Computed values

Q: What does CHGNet 0.3.0+D3(BJ) (machine-learned potential) give for stannite-type CZGSe (shear strain of +1.8% between the [001] and [100] directions)?
A: The energy relative to the unstrained cell is 0.141 meV/atom and the shear stress is 0.140 GPa.

Q: What does DFT-LDA give for orthorhombic Ag2AsS3 in Imm2, orthorhombic (-3% biaxial strain parallel to (100)) (remark: doubtful)?
A: The energy relative to the unstrained cell is 11.28 meV/atom.

Q: What does r2SCAN+D3(BJ)-ATM+SOC give for β-AuSe in C2/m (+1.5% uniaxial strain along [001], other dimensions held)?
A: The energy relative to the unstrained cell is 0.835 meV/atom and the uniaxial stress, positive in tension is 0.733 GPa.

Task: estimate the GGA-PBEsol result for orthorhombic Mg2Cd2HgTe5 in Imm2, orthorhombic (+1.6% biaxial strain parallel to (100)).
Answer: energy relative to the unstrained cell 3.318 meV/atom and mean in-plane stress, positive in tension 0.980 GPa